bare W(100), one impact of a neutral 15 eV He atom, incident along the normal, on a line that passes 1.21 Å from W at the top and 1.58 Å from W at the top, slab at 0 K | r2SCAN molecular dynamics (remark: not checked against measurements; one trajectory, not a mean) | exit energy of the reflected He 10.58 eV | E_out/Ein for reflected He 70.6 % | exit angle of the scattered He from the surface normal 10 ° | θ_scat of reflected He (measured from the incident direction) 170 °
CHCHC adsorbed on Si-terminated IrSi(011) (axes b < a < c) | rev-vdW-DF2 | Bader net charge Q_ads -0.86 e | ΔWF on adsorption, 1.57 nm² per adsorbate -0.26 eV | highest harmonic vibrational frequency of the adsorbate 3063 1/cm
the reaction SiCl* → Cl* + Si* on Mo/Si-terminated tetragonal MoSi2(110) | RPBE//rev-vdW-DF2 (remark: not checked against measurements) | reaction energy E_rxn, non-interacting separate adsorbates -0.19 eV
amorphous SiO2 with 4.1 OH per nm², reaction O-H* + Ru(EtCp)(NC4H4) → O-Ru(EtCp)* + pyrrole (Ru(EtCp)(NC4H4) = (ethylcyclopentadienyl)(pyrrolyl)ruthenium) at a full inhibitor layer of acetic acid (bound by AcOH + OH* → C2H3O2* + H2O; 3.4 per nm²), 1.45 nm² cell, gas at 10 Pa | transition-state theory on HSE06-D3(BJ)//r2SCAN+rVV10 (remark: not checked against measurements; from a constrained structure, not a true saddle; one patch of a glass that a learned potential made; the slab has a lower form; with estimated vibrations) | activation energy for reaction out of the adsorbed state from the Arrhenius equation at 250 °C 2.59 eV | log k (base 10, k in s⁻¹) for the surface reaction from the adsorbed state at 250 °C -13.2 | base-10 logarithm of the reverse rate coefficient in s⁻¹ at 250 °C 1.3 | log10 of the reactive sticking coefficient at 250 °C -24.8
gas-phase dissociative ionization e⁻ + Mg(thd) → Mg⁺ + thd + 2 e⁻, thd: 2,2,6,6-tetramethyl-3,5-heptanedionato | ωB97M-V//ωB97X-D3(BJ) (remark: not checked against measurements) | Eth (thermochemical, 0 K) 10.86 eV
MoP4 (molybdenum tetraphosphide) (C2/c), r2SCAN structure, axes a < c < b | r2SCAN with spin–orbit coupling (remark: its Fermi surface is small, so slight doping could change this greatly) | product of bulk resistivity and electron mean free path ρ0λ (constant λ, conductivity averaged over directions) 175 ×10⁻¹⁶ Ω m²
IrAl intermetallic (Pm-3m), V_Al center | r2SCAN | defect relaxation volume (108-site supercell) -7.4 Å^3
amorphous Ga-Zn oxide (Ga:Zn = 1:5), O atom (bonded to 1 Ga and 3 Zn; 2.75 Å from the defect) at interstitial H (charge -1; as H on metal; nearest metals Zn at 1.6 Å, Zn at 2.7 Å, Zn at 2.8 Å, Zn at 3.0 Å and Zn at 3.2 Å) | LAK on r2SCAN geometries (remark: such values missed their lab check; a learned potential made the glass; usually not the lowest form at this charge; includes a lasting rearrangement of the glass) | ¹⁷O QCC (C_Q) 2.22 MHz
the reaction CF2O* → CF2* + O* on Cu(111) | r2SCAN+rVV10//rev-vdW-DF2 (remark: the same calculation in rev-vdW-DF2 missed its lab check) | energy barrier for the surface reaction from the adsorbed initial state 1.25 eV | energy of the activated complex relative to the reactant in the gas phase 0.99 eV
dissociation step HCp(ad) → Cp(ad) + H(ad) on the Al/Sc termination of Al3Sc(111) | harmonic transition-state theory on optB88-vdW//rev-vdW-DF2 (remark: the same calculation in rev-vdW-DF2 missed its lab check on barriers) | log10 of the forward rate coefficient in s⁻¹ at 200 °C 10.6 | log10 of the forward rate coefficient in s⁻¹ at 300 °C 11.0 | log10 of the forward rate coefficient in s⁻¹ at 400 °C 11.4 | log10 of the reverse rate constant in s⁻¹ at 300 °C, per site at unit coverages 1.7 | log10 of the fraction of gas-phase collisions with the surface that lead to reaction at 300 °C 0.0
isolated V⁰–Ag⁰ atom pair, lowest electronic state found, relative to the separate atoms | scalar-relativistic PBE0 (remark: not checked against measurements) | two-body interaction energy at 1.2 Å separation 51.96 eV | two-body interaction energy at 1.3 Å separation 33.95 eV | two-body interaction energy at 1.4 Å separation 22.07 eV | two-body interaction energy at 1.5 Å separation 14.26 eV | two-body interaction energy at 1.6 Å separation 9.156 eV | two-body interaction energy at 1.8 Å separation 3.413 eV
O vacancy near the amorphous SiO2/amorphous InGaZnO4 interface, 5.6 Å into the amorphous SiO2 from interface 2, at a site bonded to 2 Si | r2SCAN (remark: one site in one model; not converged with the cell's size; the same calculation in HSE06 missed its lab check) | ε(+2/0) − E_VBM, a-InGaZnO4 1.36 eV
protonation of adsorbed acac by CH3OH* to form Hacac* and CH3O* on Ir(111), Hacac: acetylacetone (enol), acac: acetylacetonate | r2SCAN+rVV10//rev-vdW-DF2 (remark: not checked against measurements) | reaction energy E_rxn, non-interacting separate adsorbates 0.21 eV
gas-phase abstraction reaction of O atoms with SiHCl3 to give SiCl3 and OH | ωB97M-V//ωB97X-D3(BJ) | molar reaction enthalpy ΔrH at T = 298 K -41.5 kJ/mol | reaction free energy ΔG at 100 °C and 1 bar -52.0 kJ/mol | reaction free energy ΔG at 200 °C and 1 bar -54.9 kJ/mol | reaction free energy ΔG at 300 °C and 1 bar -57.7 kJ/mol | reaction free energy ΔG at 400 °C and 1 bar -60.4 kJ/mol
indium gallium oxide (amorphous, 1 In per 1 Ga), O atom (bonded to 3 Ga; 2.70 Å from the defect) at an O vacancy holding two H (charge 0; as two H on metals; the missing O was bonded to 1 In and 2 Ga; nearest metals Ga at 1.9 Å, Ga at 2.0 Å, In at 2.2 Å, In at 3.2 Å and Ga at 3.2 Å) | r2SCAN (remark: such values missed their lab check; a learned potential made the glass) | ¹⁷O QCC (C_Q) 5.99 MHz | EFG tensor asymmetry 0.28
Al in place of one N atom 2.4 Å below the N-terminated ε-TaN(10-11) surface | RPBE on rescaled rev-vdW-DF2 geometries (remark: the same calculation in rev-vdW-DF2 missed its lab check on pure metals; metastable, as a structure with a displaced host atom lies lower) | substitution energy (Al taken from solid Al, N returned to gaseous NH3 minus 3/2 H2) 6.06 eV | segregation energy ΔE_seg referenced to a like site 4.8 Å beneath the surface (negative values favour this site) -1.26 eV
4H-silicon carbide (P6_3mc), diffusion of interstitial iron, path: the lowest for long-range travel within one plane, charge 0 | r2SCAN (remark: a rival form or path lies close; the supercell may bias an open shell's anisotropy; not checked against measurements) | rate of change of the diffusion barrier with equibiaxial tensile strain in the (001) plane -97 meV/% | smallest signed change in migration barrier per unit tensile strain over all orientations, uniaxial stress along [100] -110 meV/% | (∂Em/∂ε)_max over orientations, uniaxial stress along [100], tension positive 25 meV/%
gaseous P(SH), name: (sulfanyl)phosphorus | ωB97M-V without VV10//ωB97X-D3(BJ) (remark: a ground state's spin is unsure) | dipole moment 0.85 D
amorphous HfO2 with 6.7 OH per nm², HfCl4 adsorbed on a full inhibitor layer of trimethoxy(phenyl)silane (bound by SiPh(OMe)3 + H* → SiC8H11O2* + CH4O; 2.5 per nm²), 1.19 nm² cell, gas at 10 Pa | transition-state theory on optB88-vdW//r2SCAN+rVV10 (remark: not checked against measurements; one patch of a glass that a learned potential made; with estimated vibrations) | log10 of the equilibrium fractional coverage of the molecular (non-dissociated) precursor state at 250 °C, ignoring its reactions -5.6
second transition state in the aqueous cleavage of the Si-Ge bond of Si(GeH3)(OH)2-GeH3 (a cluster model of SiGe) by water (helped by ethylenediamine), 3 further explicit waters, etchant at 1 mol/L, associative path; at this point: Si-Ge breaks and H transfer | ωB97M-V/SMD//B3LYP-D4 | WBI(Si–Ge_leaving) 0.32 | IAO atomic charge at the Si centre 1.44 e | partial charge on the leaving germanium from intrinsic atomic orbital analysis -0.28 e
product complex of the gas-phase reaction Si(CH3)2(N(CH3)2)2 + Si(NH2)(OSiH3)3 → Si(CH3)2(N(CH3)2)(NHSi(OSiH3)3) + HN(CH3)2, singlet; second reactant: a molecular model of an amino group on oxide; surface modeled: silicon oxynitride | ωB97X-D3(BJ) | distance between the H and N atoms that become bonded in the reaction 1.01 Å | hydrogen-nitrogen bond order from Mayer analysis for the bond that the reaction forms 0.97
CoSi2 (cobalt disilicide) (Fm-3m), (221)-oriented surface, outer planes as cut: Si2/Co/Si2/Co at depths of 0.0/0.4/0.9/1.3 Å | rev-vdW-DF2 (remark: not checked against measurements) | E_vac − EF 5.21 eV; vs experiment: CoSi2 (Fm-3m): work function 4.62 eV (polycrystal)
gas-phase protolysis Rh(cod)Cp + CH3OH → Rh(CH3O)(cod) + CpH, cod: 1,5-cyclooctadiene | r2SCAN-D4//ωB97X-D3(BJ) (remark: the same calculation in ωB97M-V missed its lab check on activation energies; the saddle lies below the separated products) | enthalpy of activation at 298 K (singlet pathway, from separated reactants) 82.1 kJ/mol
solid Mo(C7H7O2)(allyl)(CO)2 (C7H7O2 has SMILES COC([O-])=C1C=CC=C1), molecular crystal, space group C2/c, 4 formula units per primitive cell | PBE0-D4//rev-vdW-DF2 (remark: the same calculation in rev-vdW-DF2 missed its lab check on differences between like compounds) | static sublimation energy without vibrational contributions 106.5 kJ/mol | estimated sublimation enthalpy ΔH_sub at 298 K (static ΔE_sub − 2RT) 101.6 kJ/mol | ΔE_disp (D4 part of the static sublimation energy) 99.5 kJ/mol